Computed values

bare Ru(0001), reaction [C4H9S]* + Ru(EtCp)(dmpd) → dmpd* + [C4H9S]Ru(EtCp) (Ru(EtCp)(dmpd) = (2,4-dimethylpentadienyl)(ethylcyclopentadienyl)ruthenium) at a full inhibitor layer of butanethiol (bound by BuSH → C4H9S* + ½ H2; 5.7 per nm²), 1.57 nm² cell by r2SCAN+rVV10 (remark: not checked against measurements; from a constrained structure, not a true saddle) -> ETS relative to the separated reactants 6.58 eV, ETS − EIS, with the adsorbed state as initial state (IS) 7.12 eV
a-SiO2 with a surface OH coverage of 4.1 per nm², reaction [C4H6O2]H* + RuO4 → [C4H6O2]ORuO2(OH)* at a full inhibitor layer of butanoic acid (bound by nPrCOOH + OH* → C4H7O2* + H2O; 3.4 per nm²), less one molecule per cell,, 1.45 nm² cell by rev-vdW-DF2//r2SCAN+rVV10 (remark: not checked against measurements; one patch of a glass that a learned potential made; the slab has a lower form) -> ETS relative to the separated reactants 0.71 eV, ETS − EIS, with the adsorbed state as initial state (IS) 1.09 eV, ΔEr for forming the adsorbed products from the non-interacting reactants -0.66 eV
bare W(110), reaction Mo(MeCp)(CO)2(NO) → Mo(MeCp)(CO)(NO)* + CO* (Mo(MeCp)(CO)2(NO) = dicarbonyl(methylcyclopentadienyl)(nitrosyl)molybdenum), 1.13 nm² cell by RPBE//r2SCAN+rVV10 (remark: r2SCAN+rVV10 missed its lab check on barriers) -> ETS relative to the separated reactants -3.15 eV
a-Al2O3 with a surface OH coverage of 7.2 per nm², reaction C5HF6O2* + H2 → Hhfac + H* at a full inhibitor layer of hexafluoroacetylacetone (enol) (bound by Hhfac + OH* → C5HO2F6* + H2O; 2.7 per nm²), 1.11 nm² cell by rev-vdW-DF2//r2SCAN+rVV10 (remark: r2SCAN+rVV10 missed its lab check on layers' densities and losses; one patch of a glass that a learned potential made; the slab has a lower form) -> ETS relative to the separated reactants 1.66 eV, highest energy barrier from a minimum lying on the path itself 1.52 eV, ΔEr for forming the adsorbed products from the non-interacting reactants 1.61 eV, energy of the separated products relative to the separated reactants 1.93 eV, product desorption energy 0.32 eV
amorphous Si3N4 with 4.3 NH2 and 4.3 NH per nm², reaction N-H* + Ru(EtCp)2 → N-Ru(EtCp)* + EtCpH (Ru(EtCp)2 = bis(ethylcyclopentadienyl)ruthenium) at a full inhibitor layer of acetylacetone (enol) (bound by Hacac + NH2* → C5H7O2* + NH3; 3.4 per nm²), less one molecule per cell,, 1.16 nm² cell by ωB97M-V//r2SCAN+rVV10 (remark: not checked against measurements; its edge-sharing tetrahedra may be unusually reactive; one patch of a glass that a learned potential made; the slab has a lower form) -> ETS relative to the separated reactants 2.74 eV, ETS − EIS, with the adsorbed state as initial state (IS) 3.68 eV, ΔE‡ shift of the TS level by the inhibitor (inhibited − uninhibited, best site on each) 0.76 eV, ΔEr for forming the adsorbed products from the non-interacting reactants 1.89 eV, energy of the separated products relative to the separated reactants 2.54 eV